DFT results

Q: What does r2SCAN+rVV10 give for the hexagonal Zr<sub>3</sub>Al<sub>3</sub>C<sub>5</sub>(0001)/tetragonal K<sub>2</sub>HgO<sub>2</sub>(101) interface (remark: this method failed a lab check: work of separation)?
A: The work of separation is 1.81 J/m2.

Task: estimate the r2SCAN+rVV10 result for the cubic HfN(100)/hexagonal WSe<sub>2</sub>(0001) interface (remark: this method failed a lab check: work of separation).
Answer: work of separation 0.873 J/m2